crystal	space group	system	theory	remark	result	expt.
CsRu2As2	I4/mmm	(101) surface, 7.7 Å film	HSE06	doubtful: it includes the strain energy of another functional's geometry	specific surface energy 1.02 J/m2	-
potassium nitrite	P2₁/c, No. 14	(001) surface, 6.7 Å thin film	HSE06	-	EA 1.51 eV	-
Rh₅Zn₄Si	P4/mmm, No. 123	(110) surface, 6.2 Å thin film	rev-vdW-DF2	doubtful: it includes the strain energy of another functional's geometry	specific surface energy 1.90 J/m2	-
BaMn₂Ge₂	I4/mmm, No. 139	(101) surface, 11.5 Å thin film	r2SCAN	-	WF 4.20 eV	-
Sc₂PtPd	-	(110) slab, about 9 Å thick, with nickel in place of the outermost palladium	HSE06	-	density of states N(E) averaged over approximately E_F ± 0.2 eV 0.440 states/eV per atom	-
ordered Rb₀.₅K₀.₅MnCl₃	Cmmm, No. 65	-	PBEsol+SOC	-	largest atomic spin magnetic moment 4.457 μB; maximum absolute local orbital moment 0.003 μB	-
CaYPd₄Ga₂	P6̄m2, No. 187	neutral gallium vacancy, 32-atom supercell, elemental reference states	PBEsol	-	E_f 2.47 eV	-
Au₂Cu₈Si	C2/m, No. 12	(100) surface, 19.0 Å thin film	r²SCAN+SOC	doubtful	density of states N(E) averaged over approximately E_F ± 0.2 eV 0.293 states/eV per atom	-
BaAg₃In	I4mm, No. 107	-	r2SCAN	-	volume per atom 26.2 Å3/atom	-
BaHgSnS₄	Ama2, No. 40	-	r2SCAN	-	a 10.95 Å; b-axis lattice constant 10.93 Å; c lattice constant 6.694 Å	-
L12 TiPt₃	-	substitutional zinc on the titanium site, 1 of 8 replaced	r2SCAN	doubtful	density of states N(E) averaged over approximately E_F ± 0.4 eV 0.402 states/eV per atom	-
VPd₂	Immm, No. 71	(100) surface, 6.7 Å thin film	PBEsol	-	specific surface energy 2.40 J/m2	-
Ba₂CdWO₆	I4/m, No. 87	substitutional calcium on the barium site, 1 of 6 replaced	HSE06	-	substitution energy 0.60 eV	-
TiRu	-	(110) film, about 9 Å thick, with Al for the outermost Ti	PBEsol	-	WF 4.70 eV	-
La₃AgAl₃Ge₂	P31m, No. 157	neutral native germanium interstitial, 27 atoms/cell	PBEsol	-	density of states N(E) averaged over approximately E_F ± 0.4 eV 0.432 states/eV per atom	-
LiMoOsAl	F4̄3m, No. 216	neutral antisite aluminum on the lithium sublattice, 32-atom supercell, elemental reference states	HSE06	doubtful: it includes the strain energy of another functional's geometry	E_f 0.31 eV	-
silver sulphide	P2₁2₁2₁, No. 19	(001) surface, 10.6 Å thin film	HISS	-	computed band-gap energy 1.17 eV	bulk Ag2S (P21/c): band gap 1.14 eV
YFeIrSi₂	I4̄m2, No. 119	(100) surface, 8.0 Å thin film	PBEsol	-	computed band-gap energy 0.00 eV	-
magnesium sesquicarbide	C2/m, No. 12	(100) surface, 9.3 Å thin film	r²SCAN+D3(BJ)	-	ionization potential 4.19 eV	-
WReS₄	Pmmn, No. 59	ultrathin sheet, 2 layers thick	r²SCAN+rVV10	-	density of states N(E) averaged over approximately E_F ± 0.2 eV 0.449 states/eV per atom	-
Ru₄FeIr₄	I4/mmm, No. 139	-	PBEsol	-	polycrystalline transverse sound velocity 3.596 km s⁻¹; elastic Debye temperature θ_D 499.4 K	-
iron(II) niobate	C2/m, No. 12	(010) surface, 3.7 Å thin film	HSE06	-	average nearest-neighbor distance ⟨d_NN⟩ 1.842 Å; distance between the top and bottom atomic planes of the slab 2.192 Å; separation of the closest pair of atoms 1.777 Å	-
Tl₂PdCl₃Br	Amm2, No. 38	substitutional zinc on the thallium site, 1 of 8 replaced	PBEsol	-	substitution energy 1.39 eV	-
VPt₂S₆	P3̄m1, No. 164	substitutional iron on the vanadium site, 1 of 4 replaced	HSE06	-	density of states N(E) averaged over approximately E_F ± 0.4 eV 0.132 states/eV per atom; near-E_F spin polarization 45.31 %; total spin magnetic moment of the cell 7.544 μB; largest atomic spin magnetic moment 3.700 μB	-